- La2O3 (lanthanum sesquioxide) [R-3c, #167], (0001) face, film 5.1 angstroms in thickness: r²SCAN theoretical energy band gap 2.83 eV [measured: bulk La2O3 (P-3m1): band gap = 6.0 eV (indirect, approximate)]